{"formula": "monoclinic ordered In₀.₅Ga₀.₂₅Al₀.₂₅P₀.₇₅Sb₀.₂₅", "sg": "Cm", "xc": "DFT-HSE06", "highest phonon frequency at q = 0 for the cell used in the calculation [cm^-1]": 387.3, "ΔE_mix vs. R3m In₃AlP₃Sb and R3m Ga₃AlP₃Sb [meV/atom]": 11.99}
{"formula": "monoclinic Bi₂SrZn₂", "sg": "C2/m", "xc": "SevenNet-l3i5 (machine-learned potential)", "highest phonon frequency at q = 0 for the cell used in the calculation [cm^-1]": 121.3}
{"formula": "Al3GaO6", "sg": "Pc", "xc": "DFT-PBEsol", "highest phonon frequency at q = 0 for the cell used in the calculation [cm^-1]": 767.0, "ΔE_mix vs. Pbcn Ga₂O₃ and Pbcn Al₂O₃ [meV/atom]": 2.516}
{"formula": "wurtzite Si₀.₅Ge₀.₅", "xc": "PET-OMat-S (machine-learned potential)", "highest phonon frequency at q = 0 for the cell used in the calculation [cm^-1]": 397.6}
{"formula": "1T-S₂Zr", "sg": "P3̄m1", "xc": "rev-vdW-DF2", "highest phonon frequency at q = 0 for the cell used in the calculation [cm^-1]": 320.2}
{"formula": "triclinic ordered Hg₀.₅Zn₀.₅Se₀.₆₂₅S₀.₃₇₅", "sg": "P1", "xc": "DFT-PBEsol", "highest phonon frequency at q = 0 for the cell used in the calculation [cm^-1]": 309.1, "ΔE_mix vs. Pna21 HgZnS₂ and Pna21 HgZnSe₂ [meV/atom]": 1.619}
{"formula": "AlInSi2S6", "sg": "Cm", "xc": "DFT (LDA)", "highest phonon frequency at q = 0 for the cell used in the calculation [cm^-1]": 585.2}
{"formula": "Cs2Pt3Se4", "sg": "Fmmm", "xc": "rev-vdW-DF2", "highest phonon frequency at q = 0 for the cell used in the calculation [cm^-1]": 227.6}